rhombohedral AgInO2 (01-12)/tetragonal Sr3SiO5 (101) junction
functional: r²SCAN+rVV10 with HSE06 band edges
valence band offset E_v(AgInO2) − E_v(Sr3SiO5): 0.48 eV
conduction band offset E_c(AgInO2) − E_c(Sr3SiO5): -3.51 eV

cubic HfRu (100) contact to B1 MgO (100)
functional: r²SCAN+rVV10 with HSE06 band edges
remark: this method failed a lab check: a barrier's change between two metals on one substrate
φ_Bn: 3.18 eV
φ_Bp: 3.51 eV